Within DFT-PBEsol, intermetallic HfTi2Pt4Bi4 (I-42m) is found to have a bulk elastic modulus of 116 GPa.
YCuSe2 (yttrium copper selenide) (C2/m) was studied in DFT-PBEsol, where its bulk elastic modulus equals 58 GPa.
Within DFT-PBEsol, NaBaAgSnTe3S (P1) is found to have a bulk elastic modulus of 25 GPa.
intermetallic YNi3Au2 (P6/mmm) was studied in MACE-MPA-0 (machine-learned potential), where its bulk elastic modulus equals 138 GPa.
Within DFT-PBEsol, intermetallic AuCu2Sn (I-4m2) is found to have a bulk elastic modulus of 129 GPa.
Ti4InO2S (P-6m2) was studied in DFT-PBEsol, where its bulk elastic modulus equals 156 GPa.
Within MACE-MPA-0+D3(BJ) (machine-learned potential), Ba2Ag2Bi2Se5S (Pm) is found to have a bulk elastic modulus of 42 GPa.
Within SOGGA11, SrMo2Si2C (P4/mmm) is found to have a bulk elastic modulus of 127 GPa.
Sn3S4Se2 (Cm) was studied in PET-OMAD-S+D3(BJ) (machine-learned potential), where its bulk elastic modulus equals 43 GPa.
intermetallic MgIn2Hf3Ir6 (Immm) was studied in PET-OMat-S (machine-learned potential), where its bulk elastic modulus equals 191 GPa.
Within DFT-PBEsol, intermetallic Hf3TaNb2Au2 (I4mm) is found to have a bulk elastic modulus of 161 GPa.
Cu4HfTe4 (copper hafnium telluride) (I-42m) was studied in PET-OMAD-S (machine-learned potential), where its bulk elastic modulus equals 57 GPa.
Within DFT-HSE06, intermetallic Ta2MnRu (Fm-3m) is found to have a bulk elastic modulus of 269 GPa.
Within DFT-PBEsol, intermetallic CaNiCu4 (P-6m2) is found to have a bulk elastic modulus of 116 GPa.
rubidium aluminate (I-42d) was studied in DFT-PBEsol, where its bulk elastic modulus equals 73 GPa.
Fe6PbSi (iron lead silicide) (P4/mmm) was studied in DFT-PBEsol, where its bulk elastic modulus equals 189 GPa.
Zn2SnSe2S2 (C2) was studied in DFT (LDA), where its bulk elastic modulus equals 44 GPa.
HfTeH2 (R3m) was studied in PET-OMAD-S (machine-learned potential), where its bulk elastic modulus equals 93 GPa.
Zn2SnSe4 (zinc tin selenide) (I-42m) was studied in DFT-PBEsol, where its bulk elastic modulus equals 36 GPa.
Within HISS, Sc2Ni3Rh3B4 (scandium nickel rhodium boride) (Cmmm) is found to have a bulk elastic modulus of 239 GPa.
AuInTe2 (gold indium telluride) (I-42d) was studied in DFT-PBEsol, where its bulk elastic modulus equals 50 GPa.
Within PET-OMAD-S (machine-learned potential), Pb2Si3Ge3 (Cm) is found to have a bulk elastic modulus of 55 GPa.
intermetallic TaRuPtCu (Pmmm) was studied in MACE-MPA-0 (machine-learned potential), where its bulk elastic modulus equals 264 GPa.
Ga3BNAs3 (Amm2) was studied in DFT-PBEsol, where its bulk elastic modulus equals 98 GPa.
Within DFT-PBEsol, NbVO5 (niobium vanadium oxide) (P4/nmm) is found to have a bulk elastic modulus of 94 GPa.
Within PET-OMat-S (machine-learned potential), intermetallic CaVPt2Sn (I-4m2) is found to have a bulk elastic modulus of 95 GPa.
Within DFT-r2SCAN, CaYIr4 (F-43m) is found to have a bulk elastic modulus of 198 GPa.
Within DFT-PBEsol, Ca2MgPAs (Cmc21) is found to have a bulk elastic modulus of 50 GPa.
intermetallic CaTi2Ir3 (P4/mmm) was studied in DFT-PBEsol, where its bulk elastic modulus equals 158 GPa.
Within DFT-PBEsol, NaHTe (P21/m) is found to have a bulk elastic modulus of 16 GPa.
Within MACE-MPA-0 (machine-learned potential), Rb2TaCl3F (Immm) (remark: doubtful: it relaxed to a cell whose proportions differ from the given one's by over 8%) is found to have a bulk elastic modulus of 19 GPa.
Ta2NbV3C3 (tantalum niobium vanadium carbide) (P3m1) was studied in DFT-PBEsol, where its bulk elastic modulus equals 243 GPa.